First-principles data

When Na2PdPtP2S8 (Fmmm) is calculated with DFT (r2SCAN), the hole mass (harmonic mean over directions) is 1.534 m_e, the highest zone-centre vibration of the computed cell is 580.1 cm⁻¹ and the energy of mixing from NaPdPS4 and NaPtPS4 in the I4/mcm structure is -0.333 meV/atom.

We ran SCAN on LiHfRhPb (F-43m) and found that its hole mass (harmonic mean over directions) is 0.476 m_e.

When In2GaAl3Sb6 (P3m1) is calculated with DFT (r2SCAN) (remark: doubtful: the gap is so narrow that the bands may be inverted), the hole mass (harmonic mean over directions) is 0.120 m_e.

When Na2AlGaS4 (I-4) is calculated with r²SCAN+rVV10, the hole mass (harmonic mean over directions) is 0.728 m_e.

When Cd2In2O5 (R3m) is calculated with DFT (r2SCAN), the hole mass (harmonic mean over directions) is 1.991 m_e.

When Cu4In3GaO8 (P-3m1) is calculated with DFT (r2SCAN) (remark: doubtful), the hole mass (harmonic mean over directions) is 2.954 m_e.

When Ca2Mg4Te3S3 (C2/m) is calculated with DFT (LDA), the hole mass (harmonic mean over directions) is 0.379 m_e and the energy of mixing from CaMg2S3 and CaMg2Te3 in the P-3m1 structure is 90.03 meV/atom.

We ran DFT (r2SCAN) on MnGa2SO3 (P1) (remark: not the ground state; doubtful) and found that its hole mass (harmonic mean over directions) is 2.123 m_e.

We ran TM on KLiCdSe2 (P3m1) (remark: doubtful: the cell isn't fully relaxed) and found that its hole mass (harmonic mean over directions) is 0.539 m_e.

We ran LDA+SOC on Fr2KH3 (I4/mmm) and found that its hole mass (harmonic mean over directions) is 0.674 m_e, its shear modulus (Hill average) is 9.72 GPa, its Young's modulus (Hill average) is 23.20 GPa, its elastic constant C11 is 22.97 GPa and its elastic constant C12 is 10.11 GPa.

When Mg4CdS5 (R3m) is calculated with DFT (r2SCAN), the hole mass (harmonic mean over directions) is 0.664 m_e.

We ran DFT (PBEsol) on CsKS (R-3m) (remark: doubtful) and found that its hole mass (harmonic mean over directions) is 3.015 m_e.

We ran DFT (r2SCAN) on FrPtH (Cmcm) (remark: doubtful) and found that its hole mass (harmonic mean over directions) is 0.718 m_e.

We ran DFT (r2SCAN) on chalcopyrite ZnSiN2 and found that its hole mass (harmonic mean over directions) is 1.183 m_e.

We ran DFT (LDA) on AlGaTe2 (Cm) and found that its hole mass (harmonic mean over directions) is 0.529 m_e.

We ran optB86b-vdW on Zn6S2Te3Se (P1) and found that its hole mass (harmonic mean over directions) is 0.252 m_e.

When LuSc3In2N6 (P3m1) is calculated with DFT (r2SCAN), the hole mass (harmonic mean over directions) is 0.434 m_e.

We ran DFT (PBEsol) on MgHgZnSe3 (P3m1) (remark: doubtful: the gap is so narrow that the bands may be inverted) and found that its hole mass (harmonic mean over directions) is 0.110 m_e.

We ran DFT (PBEsol) on LaThN2I (P21/m) (remark: doubtful) and found that its hole mass (harmonic mean over directions) is 1.537 m_e.

When Ag2CdGeTe4 (I-4) is calculated with DFT (r2SCAN), the hole mass (harmonic mean over directions) is 0.132 m_e.

We ran r²SCAN+D3(BJ) on Cs3KH4O4 (P1) (remark: doubtful) and found that its hole mass (harmonic mean over directions) is 2.250 m_e.

We ran rev-vdW-DF2 on Ag2CdSiSTe3 (Cm) (remark: doubtful: the gap is so narrow that the bands may be inverted) and found that its hole mass (harmonic mean over directions) is 0.520 m_e.

When Mg2Cd2S3Se (R3m) is calculated with DFT (PBEsol), the hole mass (harmonic mean over directions) is 0.410 m_e, the shear modulus (Hill average) is 16.87 GPa, the Young's modulus (Hill average) is 46.00 GPa, the elastic constant C11 is 85.22 GPa and the elastic constant C12 is 45.09 GPa.

When SrPbNb2O8 (C2/m) is calculated with HSE12s (remark: doubtful), the hole mass (harmonic mean over directions) is 1.742 m_e.

We ran DFT (LDA) on AgCuCdSiTe4 (I-4) (remark: doubtful: the gap is so narrow that the bands may be inverted) and found that its hole mass (harmonic mean over directions) is 0.100 m_e.

When InAlGa3PAs4 (Cm) is calculated with DFT (r2SCAN), the hole mass (harmonic mean over directions) is 0.170 m_e, the highest zone-centre vibration of the computed cell is 408.7 cm⁻¹ and the energy of mixing from InAl4PAs4 and InGa4PAs4 in the Cm structure is -1.980 meV/atom.

When ordered MgSe0.5Te0.5 (R-3m) is calculated with LAK, the hole mass (harmonic mean over directions) is 0.366 m_e.

When GeSnS2 (Amm2) is calculated with r²SCAN-L, the hole mass (harmonic mean over directions) is 0.183 m_e.

When MgInAlTe4 (I-4) is calculated with rev-vdW-DF2, the hole mass (harmonic mean over directions) is 0.273 m_e.

We ran r²SCAN+D4 on NaCd2InSe2S2 (Fmm2) and found that its hole mass (harmonic mean over directions) is 0.459 m_e, its highest zone-centre vibration of the computed cell is 307.7 cm⁻¹ and its energy of mixing from NaCd2InS4 and NaCd2InSe4 in the I-42m structure is 2.664 meV/atom.

We ran revTPSS on SrGaAs (P3m1) (remark: doubtful: the gap is so narrow that the bands may be inverted) and found that its hole mass (harmonic mean over directions) is 0.277 m_e.

We ran DFT (r2SCAN) on Li2MgBr2Cl2 (Cmmm) (remark: doubtful) and found that its hole mass (harmonic mean over directions) is 0.934 m_e.